Calculated properties

AlCa3P3 in Cmce, #64, 300 K | r²SCAN | phonon thermal conductivity: 2.9 W/(m K) | κL (isotopically pure): 2.9 W/(m K) | κL at 100 nm grain size: 2.0 W/(m K) | thermal diffusivity due to phonons: 1.8 mm²/s | isochoric heat capacity per unit volume: 1.60 MJ/(m³ K) | heat-capacity-weighted relative anharmonic linewidth (% of phonon frequency): 1.9